1. ReS₆TaW (space group Cm, No. 8), sheet, 1 monolayer: rVV10 VBM depth below vacuum 5.81 eV
2. BeTe₂Zn (space group Pna2₁, No. 33), (010)-oriented surface, 8.2 Å thick film: PBEsol+U VBM depth below vacuum 5.53 eV